First-principles data

## marcasite FeS2 (space group Pnnm), +2% biaxial strain in the (001) plane, other dimensions held
r2SCAN results
theoretical energy band gap: 1.08 eV

## YScInN<sub>3</sub> (space group No. 63)
PBE results
mean atomic volume: 13.2 Å³ per atom